Calculated properties

Compound; Symmetry; System; Method; Calculated electronic band gap [eV]; experiment
BN; Fmm2; -1.2% biaxial strain in the (010) plane; GW (G₀W₀@PBE); 5.02; unstrained BN (hexagonal, P63/mmc): band gap = 6.4 eV (approximate)
ordered Zr₀.₇₅Ti₀.₂₅O₂; I4̄2m; -; GW (G₀W₀@PBE); 5.14; -